Relaxed structures from a DFT study of N on P's site at the P core of the 30° Shockley partial in BP (F-43m)

They can include metastable forms and reference structures, such as a clean host or a free molecule. Learned potentials proposed many of the starting structures, and made any amorphous part.

The defect in the dipole's cell (B288NP287, charge -2), relaxed in r2SCAN:
576
Lattice="17.1489 -15.7539 0.7958 16.2748 15.7539 -0.6512 0 0 12.8304" pbc="T T T"
P 10.005 7.53 -0.249
B 11.876 8.184 -0.156
B 23.03 8.262 -0.191
B 13.8 2.922 -0.054
P 13.762 4.893 -0.105
P 19.343 4.923 -0.082
B 15.619 5.554 -0.083
B 21.183 5.598 -0.124
P 15.607 7.521 -0.092
P 21.179 7.565 -0.13
B 17.462 8.177 -0.086
P 17.473 10.142 -0.06
P 11.894 10.161 -0.135
B 13.769 10.805 -0.073
B 19.324 10.796 -0.074
P 17.543 2.291 -0.017
B 19.379 2.958 -0.041
P 13.816 12.773 -0.009
P 19.36 12.758 -0.013
B 15.69 13.429 0.019
P 10.249 -0.436 0.108
B 12.078 0.258 0.065
B 17.617 0.325 0.06
B 10.146 -2.495 0.16
B 21.468 -2.279 0.209
B 8.634 -4.707 0.302
P 23.419 -5.551 0.358
B 25.289 -4.866 0.448
P 25.292 -2.861 0.406
P 6.774 -5.52 0.48
B 4.93 -2.346 0.615
B 27.209 -2.253 0.73
P 4.979 -0.358 0.713
B 3.184 0.322 0.785
P 32.964 -0.338 0.93
B 31.149 0.334 0.971
P 3.369 2.298 0.955
B 5.272 2.934 1.025
P 27.365 -0.281 1.089
P 5.309 4.907 1.096
B 27.599 3.03 1.227
B 7.19 5.542 1.249
P 27.618 4.974 1.253
B 9.069 8.206 1.32
P 9.129 2.206 1.42
P 25.767 2.402 1.41
P 10.956 4.882 1.417
B 23.937 5.63 1.371
P 23.93 7.578 1.376
B 10.987 2.905 1.481
B 22.142 2.977 1.503
P 16.558 4.904 1.53
P 22.11 4.94 1.465
B 12.818 5.55 1.478
B 18.405 5.565 1.521
P 12.811 7.524 1.464
P 18.391 7.526 1.513
B 14.675 8.177 1.507
B 20.237 8.189 1.487
P 14.689 10.146 1.532
P 20.24 10.144 1.513
B 20.404 0.336 1.638
P 14.754 2.277 1.573
P 20.318 2.303 1.562
B 16.599 2.94 1.573
B 16.551 10.8 1.553
P 16.591 12.766 1.614
B 18.446 13.423 1.615
B 16.825 -12.774 1.745
P 13.004 -0.355 1.692
P 18.572 -0.328 1.666
P 24.075 -0.272 1.665
B 9.347 0.258 1.71
B 14.841 0.313 1.669
P 14.968 -13.434 1.752
P 16.869 -10.81 1.802
B 18.731 -10.158 1.82
B 13.187 -10.136 1.849
P 18.747 -8.19 1.843
B 15.036 -7.529 1.836
P 15.019 -5.569 1.823
B 16.864 -4.915 1.814
P 11.204 -2.992 1.802
P 16.816 -2.951 1.766
B 13.055 -2.313 1.751
B 18.662 -2.293 1.766
P 7.638 -0.597 1.76
P 13.19 -8.182 1.864
B 9.487 -7.501 1.936
B 20.61 -7.538 1.884
P 20.602 -5.566 1.867
P 9.472 -5.526 1.929
B 11.322 -4.934 1.882
B 22.463 -4.902 1.926
P 22.43 -2.928 1.86
B 24.282 -2.231 1.92
P 24.354 -8.219 2.025
B 25.762 0.54 1.985
P 26.233 -5.554 2.095
B 5.802 -4.947 2.118
P 5.763 -3.004 2.223
B 28.116 -4.923 2.253
P 28.154 -2.949 2.321
B 7.481 -2.298 2.32
B 5.993 0.284 2.296
B 30.055 -2.314 2.398
P 2.269 -0.344 2.379
B 0.45 0.328 2.421
P 30.242 -0.334 2.561
B 28.464 0.34 2.635
P 6.206 2.244 2.629
P 28.512 2.336 2.773
B 8.125 2.853 2.931
P 8.13 4.856 2.897
B 26.695 5.639 2.87
B 24.839 3.125 2.975
P 24.84 5.029 2.968
B 10.002 5.538 2.987
P 10.004 7.53 2.958
B 23.005 8.195 3.014
P 11.953 2.26 3.132
P 23.056 2.341 3.111
P 13.764 4.898 3.102
P 19.34 4.912 3.124
B 15.619 5.556 3.124
B 21.179 5.578 3.082
P 15.607 7.522 3.114
P 21.163 7.534 3.076
B 11.875 8.185 3.053
B 17.461 8.177 3.121
P 17.468 10.141 3.148
P 11.891 10.164 3.075
B 13.765 10.806 3.139
B 19.316 10.797 3.136
B 23.09 0.359 3.215
P 17.546 2.288 3.188
B 13.805 2.932 3.154
B 19.382 2.95 3.164
P 13.808 12.775 3.206
P 19.323 12.761 3.212
B 15.679 13.429 3.235
P 17.728 -13.441 3.338
P 15.798 -0.336 3.277
P 21.303 -0.313 3.277
B 12.06 0.297 3.292
B 17.633 0.323 3.262
B 14.074 -12.761 3.382
B 19.602 -12.782 3.362
P 14.102 -10.8 3.433
P 19.652 -10.816 3.425
B 15.952 -10.149 3.416
P 15.962 -8.186 3.436
B 17.815 -7.533 3.441
P 17.802 -5.569 3.427
B 14.087 -4.92 3.426
B 19.655 -4.914 3.45
P 14.019 -2.961 3.366
P 19.61 -2.949 3.395
B 10.337 -2.342 3.445
B 15.865 -2.299 3.35
B 21.456 -2.278 3.418
P 10.224 -0.384 3.356
B 21.528 -10.174 3.484
P 10.419 -8.167 3.526
P 21.547 -8.197 3.504
B 12.267 -7.53 3.479
P 12.251 -5.58 3.468
B 23.418 -7.543 3.595
P 23.421 -5.553 3.564
B 8.568 -4.963 3.597
P 8.543 -3.027 3.638
P 25.305 -2.873 3.607
P 6.724 -5.611 3.686
B 25.295 -4.872 3.652
B 4.875 -2.343 3.842
B 27.234 -2.264 3.92
P 5.038 -0.369 3.91
B 25.798 0.536 3.872
B 3.222 0.32 3.987
P 27.475 -0.295 4.188
P 32.941 -0.337 4.161
B 31.122 0.334 4.205
P 3.37 2.299 4.161
B 5.268 2.936 4.229
P 5.308 4.91 4.303
B 27.613 3.037 4.401
P 27.622 4.979 4.447
P 25.792 2.396 4.473
B 7.19 5.543 4.455
B 9.068 8.208 4.529
P 9.115 2.215 4.636
P 10.954 4.885 4.627
B 23.934 5.617 4.607
P 23.926 7.558 4.606
B 10.985 2.909 4.691
B 22.136 2.973 4.721
P 16.56 4.904 4.736
P 22.104 4.933 4.682
B 12.819 5.551 4.686
B 18.404 5.561 4.728
P 12.812 7.524 4.671
P 18.387 7.521 4.72
B 14.676 8.177 4.714
B 20.231 8.175 4.694
P 14.689 10.144 4.74
P 20.229 10.129 4.719
P 24.179 -0.266 4.761
P 14.762 2.282 4.778
P 20.312 2.299 4.778
B 16.604 2.941 4.779
B 16.549 10.798 4.762
P 16.582 12.765 4.828
B 18.428 13.424 4.83
P 13.038 -0.348 4.889
P 18.564 -0.33 4.889
B 14.862 0.318 4.867
B 20.387 0.333 4.867
P 14.961 -13.434 4.966
B 16.82 -12.773 4.958
P 16.867 -10.809 5.011
B 18.729 -10.156 5.029
B 15.037 -7.529 5.043
P 15.021 -5.57 5.029
B 16.865 -4.915 5.021
P 11.284 -2.982 5.033
P 16.813 -2.953 4.97
B 13.109 -2.312 4.977
B 18.657 -2.294 4.973
B 9.272 0.265 4.965
B 13.19 -10.136 5.052
P 13.192 -8.184 5.07
P 18.747 -8.188 5.05
B 20.611 -7.536 5.091
P 20.605 -5.563 5.073
B 11.324 -4.941 5.081
B 22.468 -4.897 5.131
P 22.441 -2.92 5.063
B 24.305 -2.224 5.11
P 24.353 -8.218 5.232
B 9.504 -7.562 5.164
P 9.496 -5.627 5.162
P 26.23 -5.551 5.305
B 5.794 -4.984 5.322
B 7.632 -2.454 5.299
P 5.794 -3.044 5.383
B 28.11 -4.918 5.466
P 28.144 -2.939 5.539
B 30.04 -2.308 5.616
P 7.614 -0.555 5.628
P 2.277 -0.344 5.576
B 0.465 0.33 5.62
B 5.909 0.301 5.555
P 30.155 -0.323 5.797
P 6.188 2.26 5.848
B 28.312 0.364 5.872
P 28.466 2.343 5.985
B 8.122 2.867 6.145
P 8.127 4.865 6.108
B 26.708 5.607 6.084
B 24.901 2.967 6.176
P 24.873 4.94 6.174
B 10.003 5.543 6.196
P 10.005 7.532 6.166
B 22.998 8.194 6.223
P 11.968 2.269 6.336
P 23.081 2.318 6.313
P 13.769 4.904 6.31
P 19.336 4.912 6.332
B 15.623 5.559 6.332
B 21.173 5.576 6.291
P 15.609 7.524 6.323
P 21.158 7.53 6.285
B 11.877 8.185 6.259
B 17.462 8.177 6.33
P 11.893 10.162 6.281
B 13.767 10.805 6.345
B 19.32 10.792 6.342
B 23.224 0.362 6.397
P 17.543 2.288 6.397
B 13.815 2.939 6.361
B 19.377 2.951 6.374
P 17.469 10.141 6.356
P 13.813 12.773 6.413
P 19.345 12.755 6.402
B 15.685 13.429 6.446
P 17.732 -13.44 6.544
P 10.327 -0.372 6.548
P 15.795 -0.335 6.489
P 21.374 -0.316 6.465
B 12.125 0.306 6.48
B 17.622 0.323 6.473
B 14.052 -12.768 6.593
B 19.604 -12.78 6.569
P 14.094 -10.805 6.641
P 19.653 -10.815 6.632
B 15.948 -10.152 6.624
P 15.961 -8.188 6.643
B 17.816 -7.534 6.649
P 17.805 -5.568 6.634
B 14.091 -4.922 6.634
P 14.047 -2.961 6.586
P 19.615 -2.946 6.599
B 10.368 -2.349 6.65
B 15.88 -2.3 6.565
B 21.467 -2.28 6.622
B 21.528 -10.172 6.692
P 10.427 -8.203 6.748
P 21.547 -8.195 6.712
B 12.269 -7.541 6.687
P 12.253 -5.585 6.676
B 19.658 -4.913 6.656
B 23.417 -7.541 6.803
P 23.419 -5.551 6.773
B 8.586 -5.029 6.796
P 8.579 -3.117 6.825
P 25.292 -2.86 6.821
P 6.724 -5.625 6.894
B 25.289 -4.866 6.863
B 4.911 -2.35 7.021
B 27.209 -2.252 7.146
P 4.963 -0.355 7.134
B 3.174 0.328 7.209
P 32.957 -0.337 7.35
B 31.144 0.335 7.39
P 3.363 2.305 7.374
B 5.266 2.944 7.447
P 27.364 -0.28 7.505
P 5.306 4.915 7.514
B 27.6 3.026 7.642
P 27.621 4.967 7.67
B 7.188 5.547 7.666
B 9.069 8.208 7.736
P 9.143 2.232 7.837
P 25.767 2.4 7.826
P 10.962 4.894 7.834
B 23.936 5.614 7.789
P 23.928 7.553 7.798
B 11.001 2.923 7.897
B 22.141 2.971 7.92
P 16.561 4.906 7.946
P 22.107 4.931 7.882
B 12.824 5.558 7.894
B 18.406 5.563 7.937
P 12.814 7.529 7.88
P 18.39 7.523 7.929
B 14.678 8.181 7.923
B 20.236 8.178 7.903
P 14.692 10.149 7.949
P 20.239 10.134 7.926
P 7.676 -0.548 8.04
P 14.763 2.283 7.989
P 20.316 2.299 7.978
B 16.605 2.943 7.989
B 16.554 10.801 7.971
P 16.603 12.766 8.036
B 18.469 13.423 8.04
P 13.037 -0.347 8.111
P 18.574 -0.33 8.082
P 24.074 -0.272 8.082
B 9.388 0.285 8.117
B 14.862 0.319 8.082
B 20.404 0.334 8.054
P 14.966 -13.434 8.169
B 16.823 -12.773 8.163
P 16.868 -10.809 8.219
B 18.73 -10.156 8.237
P 15.026 -5.573 8.237
B 16.869 -4.916 8.228
P 11.297 -2.984 8.246
P 16.825 -2.952 8.18
B 13.12 -2.311 8.186
B 18.666 -2.294 8.18
B 13.189 -10.141 8.264
P 13.194 -8.189 8.278
P 18.746 -8.189 8.259
B 15.039 -7.532 8.251
B 20.609 -7.538 8.3
P 20.602 -5.566 8.282
B 11.33 -4.944 8.288
B 22.462 -4.902 8.342
P 22.428 -2.928 8.275
B 24.281 -2.231 8.335
P 24.353 -8.215 8.441
B 9.507 -7.568 8.375
P 9.501 -5.631 8.38
B 7.663 -2.438 8.413
B 25.76 0.54 8.402
P 26.232 -5.553 8.511
B 5.808 -4.978 8.525
P 5.828 -3.033 8.575
B 28.115 -4.923 8.669
P 28.152 -2.949 8.739
B 6.029 0.288 8.707
B 30.052 -2.314 8.817
P 2.269 -0.343 8.799
B 0.448 0.327 8.838
P 30.239 -0.334 8.978
P 6.216 2.251 9.042
B 28.462 0.339 9.053
P 28.512 2.335 9.191
B 8.132 2.862 9.349
P 8.132 4.863 9.312
B 26.702 5.623 9.296
B 24.839 3.123 9.394
P 24.841 5.025 9.39
B 10.005 5.543 9.404
P 10.005 7.533 9.374
B 23.007 8.191 9.431
P 11.962 2.267 9.547
P 23.056 2.34 9.529
P 13.769 4.903 9.518
P 19.341 4.912 9.54
B 15.623 5.56 9.541
B 21.18 5.577 9.499
P 15.611 7.525 9.531
P 21.165 7.533 9.494
B 11.876 8.187 9.469
B 17.466 8.181 9.538
P 11.892 10.165 9.491
B 23.089 0.359 9.632
P 17.548 2.289 9.605
B 13.811 2.937 9.57
B 19.383 2.95 9.581
P 17.479 10.146 9.562
B 13.766 10.806 9.555
B 19.334 10.799 9.55
P 13.811 12.774 9.621
P 19.4 12.761 9.62
P 15.805 -0.336 9.697
P 21.302 -0.314 9.694
B 12.083 0.303 9.695
B 17.637 0.324 9.679
B 15.685 13.429 9.651
P 17.728 -13.441 9.755
B 14.073 -12.761 9.8
B 19.603 -12.782 9.781
P 14.102 -10.801 9.85
P 19.652 -10.816 9.842
B 15.952 -10.149 9.833
P 17.803 -5.569 9.844
B 14.098 -4.923 9.838
P 14.055 -2.962 9.793
P 19.611 -2.949 9.812
B 10.367 -2.34 9.842
B 15.887 -2.3 9.771
B 21.456 -2.279 9.835
P 10.259 -0.375 9.758
B 21.527 -10.173 9.903
P 15.963 -8.186 9.852
P 21.546 -8.196 9.921
B 12.274 -7.539 9.892
B 17.816 -7.533 9.858
P 12.264 -5.588 9.878
B 19.655 -4.914 9.866
P 10.431 -8.194 9.96
B 23.417 -7.542 10.012
P 23.42 -5.552 9.98
B 8.579 -4.971 9.988
P 8.559 -3.02 10.022
P 25.303 -2.873 10.023
P 6.733 -5.615 10.103
B 25.294 -4.872 10.068
B 5.006 -2.348 10.251
B 27.232 -2.265 10.336
P 5.087 -0.371 10.32
B 25.797 0.535 10.29
B 3.249 0.313 10.388
P 27.474 -0.295 10.605
P 32.942 -0.338 10.576
B 31.122 0.333 10.621
P 3.381 2.293 10.574
B 5.279 2.928 10.649
P 5.313 4.905 10.719
B 27.614 3.034 10.822
P 25.792 2.395 10.892
P 27.624 4.974 10.87
B 7.192 5.542 10.872
B 9.069 8.208 10.945
P 9.119 2.215 11.042
P 10.956 4.884 11.043
B 23.935 5.629 11.026
P 23.933 7.575 11.026
B 10.983 2.908 11.104
B 22.137 2.978 11.138
P 22.107 4.94 11.1
B 12.819 5.551 11.102
B 18.406 5.565 11.144
P 12.813 7.524 11.087
P 18.393 7.525 11.137
B 14.677 8.177 11.13
B 20.237 8.184 11.11
P 20.243 10.137 11.135
P 24.178 -0.266 11.178
P 14.76 2.28 11.195
P 20.314 2.302 11.195
B 16.603 2.942 11.196
P 16.561 4.905 11.153
P 14.694 10.146 11.155
B 16.556 10.799 11.175
P 16.604 12.765 11.233
B 18.466 13.423 11.233
P 13.033 -0.355 11.306
P 18.563 -0.329 11.308
B 9.281 0.27 11.339
B 14.857 0.317 11.284
B 20.387 0.335 11.285
P 14.962 -13.435 11.383
B 16.821 -12.774 11.375
P 16.867 -10.809 11.428
B 18.729 -10.156 11.446
P 15.021 -5.57 11.448
B 16.866 -4.915 11.439
P 11.296 -2.99 11.437
P 16.818 -2.952 11.393
B 13.116 -2.315 11.384
B 18.66 -2.294 11.394
B 13.19 -10.135 11.47
P 13.193 -8.182 11.488
P 18.747 -8.188 11.467
B 15.038 -7.53 11.46
B 20.611 -7.536 11.508
P 20.604 -5.563 11.49
B 11.338 -4.944 11.474
B 22.468 -4.897 11.548
P 22.44 -2.92 11.479
B 24.304 -2.224 11.526
P 24.354 -8.218 11.648
B 9.505 -7.544 11.577
P 9.503 -5.599 11.57
P 26.23 -5.551 11.721
B 5.803 -4.971 11.739
P 5.902 -3.042 11.844
B 7.837 -2.55 11.845
B 28.11 -4.918 11.881
P 28.144 -2.94 11.954
B 30.04 -2.309 12.029
P 7.684 -0.585 12.007
P 2.295 -0.344 11.983
B 0.476 0.327 12.027
B 5.964 0.268 11.966
P 30.156 -0.324 12.212
B 28.313 0.363 12.289
P 6.208 2.238 12.26
P 28.468 2.341 12.403
P 8.13 4.856 12.523
B 26.705 5.62 12.502
B 8.126 2.856 12.559
B 24.901 2.972 12.592
P 24.873 4.947 12.59
B 10.002 5.539 12.611
P 23.082 2.321 12.729
B 23.224 0.364 12.813
P 11.946 2.238 12.751
N 8.78 -3.189 12.872
P 15.786 -0.335 12.908
P 21.375 -0.315 12.881
P 17.738 -13.442 12.957
B 14.052 -12.767 13.009
B 19.61 -12.785 12.982
P 19.656 -10.818 13.046
B 15.948 -10.151 13.041
B 14.085 -4.919 13.049
P 14.032 -2.959 13.001
P 19.616 -2.945 13.018
B 15.871 -2.299 12.984
P 14.095 -10.803 13.058
B 21.53 -10.176 13.107
P 15.961 -8.187 13.06
P 21.548 -8.197 13.127
B 12.266 -7.531 13.103
B 17.815 -7.533 13.065
P 12.247 -5.577 13.09
P 17.803 -5.568 13.051
B 19.657 -4.912 13.073
P 10.421 -8.181 13.163
B 23.418 -7.542 13.218
